[PBEsol] α-cristobalite SiO2(101) surface with 4.9 single silanol groups per nm², band of the Si-O stretch of OH bonded to Hf and Si (mixed with the torsion of OH bonded to Si; 2 modes per cell) at the reacting site before the step Hf-O-H* + HfCl4 → Hf-O-HfCl3* + HCl (earlier: HfCl4 binds at O-H and loses Cl as HCl, then H2O replaces the grafted group's Cl with OH, releasing HCl (three times)), simulation cell of 1.6 nm² (remark: not checked against measurements; rough, from few k-points): infrared intensity (per cell, summed over both in-plane directions) = 240 km/mol